Calculated properties

AlGa3In2P4Sb2 in #8 by DFT-r2SCAN -> formation energy -0.3 eV/atom
AlSb in #136 by DFT (LDA) (remark: doubtful: it includes the strain energy of another functional's geometry) -> formation energy -0.1 eV/atom [expt.: AlSb (cubic, F-43m): formation enthalpy = -50.2 kJ/mol (298 K)]
PbSe2 in #205 by DFT-PBEsol -> formation energy -0.3 eV/atom
CaInF6 in Fm-3m by vdW-DF3-opt1 (remark: doubtful: it includes the strain energy of another functional's geometry) -> formation energy -2.7 eV/atom
beta-BiNbO4 by N12 (remark: doubtful: it includes the strain energy of another functional's geometry) -> formation energy -2.1 eV/atom
Sc3In2Ga2N7 in R3m by DFT-r2SCAN -> formation energy -0.9 eV/atom
AsLaNZn in #186 by DFT-HSE06 (remark: doubtful: it includes the strain energy of another functional's geometry) -> formation energy -0.7 eV/atom
RuRhCrFeP4 in Pm by DFT-PBEsol -> formation energy -0.7 eV/atom
AlCo2W in #123 by DFT-PBEsol -> formation energy -0.3 eV/atom
SrIrSi in P213 by PET-MAD-S 1.6 (machine-learned potential) -> formation energy -0.9 eV/atom
Fe2Co3Ni2 in C2/m by MACE-MPA-0 (machine-learned potential) -> formation energy 0.0 eV/atom
As3O12SbSc4 in #160 by MS2 (remark: doubtful: it includes the strain energy of another functional's geometry) -> formation energy -2.5 eV/atom
Ag2BiO3 in #34 by DFT-HSE06 (remark: doubtful: it includes the strain energy of another functional's geometry) -> formation energy -0.5 eV/atom
BiSnTe3 in #162 by PET-OMat-S (machine-learned potential) (remark: doubtful: it includes the strain energy of another functional's geometry) -> formation energy -0.2 eV/atom
Ag4Cu3Pt2 in #42 by DFT-PBEsol -> formation energy 0.0 eV/atom
cubic Y2O3 in Ia-3 by SevenNet-0+D3(BJ) (machine-learned potential) -> formation energy -3.7 eV/atom [expt.: formation enthalpy = -1906.7 kJ/mol]